First-principles data

AgScSSe (space group Cm), -3% biaxial strain parallel to (010)
functional: MACE-MPA-0 (machine-learned potential)
remark: without LO-TO splitting
maximum zone-center phonon frequency (no LO-TO splitting): 285 1/cm

Nb2V3Fe (space group R-3m), +3% biaxial strain in the (0001) plane
functional: SevenNet-l3i5 (machine-learned potential)
remark: without LO-TO splitting
maximum zone-center phonon frequency (no LO-TO splitting): 359 1/cm

copper(I) tetracyanoborate (CuBC4N4) (space group P-43m), -1.2% biaxial strain parallel to (111)
functional: r2SCAN+D3(BJ)
remark: without LO-TO splitting
maximum zone-center phonon frequency (no LO-TO splitting): 2326 1/cm

cubic perovskite BaMoO3 (space group Pm-3m), +3.6% biaxial strain in the (001) plane
functional: PBEsol+U
remark: without LO-TO splitting
maximum zone-center phonon frequency (no LO-TO splitting): 604 1/cm